1. t-HfO$_2$:Mg (P42/nmc) with 3.12% Mg on the cation sublattice and 1.56% charge-compensating V_O on the O sublattice, clamped to the polar phase's (001) plane at 0% biaxial strain, in its own lowest orientation, one quasi-random Hf31MgO63 cell: r2SCAN+rVV10 (remark: not checked against measurements; the tetragonal cell is distorted, and is tetragonal only on average; the atoms moved further after the cell was relaxed, which leaves some stress) mean optical permittivity 4.65
2. Al,Ge-codoped polar orthorhombic (Pca2_1) ZrO$_2$ with Al on 12.5% and Ge on 6.25% of the cation sites and compensating vacancies on 3.12% of the O sites, stress-free, one quasi-random Zr26Al4Ge2O62 cell: r2SCAN+rVV10 (remark: not checked against measurements; the polar phase is strongly distorted) mean optical permittivity 4.71
3. t-Hf$_{0.5}$Zr$_{0.5}$O$_2$:Gd (P42/nmc) with 6.25% Gd on the cation sublattice and 1.56% charge-compensating V_O on the O sublattice, clamped to the polar phase's (111) plane at -2% biaxial strain, in its own lowest orientation, one quasi-random Hf15Zr15Gd2O63 cell: r2SCAN (remark: not checked against measurements; the tetragonal cell is distorted, and is tetragonal only on average) mean optical permittivity 4.78
4. tetragonal Hf$_{0.5}$Zr$_{0.5}$O$_2$ in P42/nmc with W at 12.5% of the cation sites and cation vacancies at 6.25% of the cation sites for charge neutrality, stress-free, one quasi-random Zr14Hf12W4O64 cell: r2SCAN (remark: not checked against measurements; the tetragonal cell is distorted, and is tetragonal only on average) mean optical permittivity 4.96
5. t-ZrO$_2$ (P42/nmc), clamped to the polar phase's (111) plane at -3% biaxial strain, in its own lowest orientation: r2SCAN (remark: not checked against measurements; the tetragonal cell is distorted, and is tetragonal only on average) mean optical permittivity 4.81
6. t-Hf$_{0.5}$Zr$_{0.5}$O$_2$:Ca (P42/nmc) with 3.12% Ca on the cation sublattice and 1.56% charge-compensating V_O on the O sublattice, clamped to the polar phase's (111) plane at 0% biaxial strain, in its own lowest orientation, one quasi-random Zr16Hf15CaO63 cell: r2SCAN+rVV10 (remark: not checked against measurements) mean optical permittivity 4.88
7. tetragonal (P42/nmc) ZrO2 with Ge on 12.5% of the cation sites, stress-free, one quasi-random Zr28Ge4O64 cell: r2SCAN+rVV10 (remark: not checked against measurements; the tetragonal cell is distorted, and is tetragonal only on average) mean optical permittivity 4.97
8. Al/W co-doped tetragonal ZrO$_2$ (P42/nmc) with 6.25% Al and 3.12% W on the cation sites, stress-free, one quasi-random Zr29Al2WO64 cell: r2SCAN+rVV10 (remark: not checked against measurements; the tetragonal cell is distorted, and is tetragonal only on average) mean optical permittivity 4.99
9. monoclinic (P21/c) ZrO$_2$ with Sc on 6.25% of cation sites and F on 3.12% of anion sites, stress-free, one quasi-random Zr30Sc2O62F2 cell: LDA (remark: not checked against measurements) mean optical permittivity 5.20
10. t-ZrO$_2$:Sc (P42/nmc) with 6.25% Sc on the cation sublattice and 1.56% charge-compensating V_O on the O sublattice, clamped to the polar phase's (001) plane at -2% biaxial strain, in its own lowest orientation, one quasi-random Zr30Sc2O63 cell: r2SCAN+rVV10 (remark: not checked against measurements) mean optical permittivity 5.08
11. Si-Ce co-doped m-HfO$_2$ (P21/c), 6.25 cat% Si and 6.25 cat% Ce, stress-free, one quasi-random Hf28Si2Ce2O64 cell: r2SCAN (remark: not checked against measurements) mean optical permittivity 4.57
12. monoclinic HfO$_2$ of space group P21/c doped with La (6.25% of cation sites) and Sc (6.25% of cation sites), compensated by vacancies on 3.12% of O sites, stress-free, one quasi-random Hf28La2Sc2O62 cell: r2SCAN+rVV10 (remark: not checked against measurements) mean optical permittivity 4.53
13. tetragonal (P42/nmc) ZrO$_2$:Ga,F with Ga at a cation-site fraction of 6.25% and F at an anion-site fraction of 3.12%, stress-free, one quasi-random Zr30Ga2O62F2 cell: PBEsol (remark: not checked against measurements) mean optical permittivity 5.40
14. polar orthorhombic (Pca21) HfO2 with Ce on 9.38% of the cation sites, stress-free, one quasi-random Hf29Ce3O64 cell: LDA (remark: not checked against measurements) mean optical permittivity 5.43
15. P21/c monoclinic phase of HfO$_2$ with Sm dopants at 18.8% of cation sites and charge-neutralizing O vacancies at 4.69% of sites, stress-free, one quasi-random Hf26Sm6O61 cell: r2SCAN+rVV10 (remark: not checked against measurements) mean optical permittivity 4.45
16. La-Nb co-doped m-ZrO$_2$ (P21/c), 3.12 cat% La and 3.12 cat% Nb, stress-free, one quasi-random Zr30LaNbO64 cell: LDA (remark: not checked against measurements) mean optical permittivity 5.36
17. monoclinic (P21/c) Hf$_{0.5}$Zr$_{0.5}$O$_2$ with Al on 12.5% of cation sites and F on 6.25% of anion sites, stress-free, one quasi-random Hf14Zr14Al4O60F4 cell: LDA (remark: not checked against measurements) mean optical permittivity 4.80
18. Sc/Nb co-doped tetragonal ZrO$_2$ (P42/nmc) with 3.12% Sc and 3.12% Nb on the cation sites, stress-free, one quasi-random Zr30ScNbO64 cell: r2SCAN+rVV10 (remark: not checked against measurements) mean optical permittivity 5.13
19. P21/c monoclinic phase of ZrO$_2$ with Mn dopants at 3.12% of cation sites and charge-neutralizing O vacancies at 1.56% of sites, stress-free, one quasi-random Zr31MnO63 cell: r2SCAN (remark: not checked against measurements) mean optical permittivity 4.83
20. silicon-doped tetragonal HfO$_2$ (P42/nmc) at 12.5% cation substitution, dopants stacked in consecutive adjacent cation planes normal to the polar structure's b axis, stress-free, Hf28Si4O64 cell: PBEsol (remark: not checked against measurements) mean optical permittivity 5.02
21. monoclinic (P21/c) ZrO2 with Ca on 6.25% of the cation sites and compensating vacancies on 3.12% of the O sites, stress-free, one quasi-random Zr30Ca2O62 cell: PBEsol (remark: not checked against measurements) mean optical permittivity 5.14
22. Ti-doped monoclinic ZrO$_2$ (P21/c) with 25% of cation sites substituted, stress-free, one quasi-random Zr24Ti8O64 cell: r2SCAN (remark: not checked against measurements) mean optical permittivity 5.24
23. tetragonal (P42/nmc) ZrO2 with Mo on 12.5% of the cation sites and compensating vacancies on 6.25% of the cation sites, stress-free, one quasi-random Zr26Mo4O64 cell: r2SCAN+rVV10 (remark: not checked against measurements; the tetragonal cell is distorted, and is tetragonal only on average) mean optical permittivity 5.20
24. polar orthorhombic (Pca21) Hf$_{0.75}$Zr$_{0.25}$O$_2$ with Ga on 6.25% of the cation sites and compensating vacancies on 1.56% of the O sites, stress-free, one quasi-random Hf23Zr7Ga2O63 cell: r2SCAN (remark: not checked against measurements) mean optical permittivity 4.72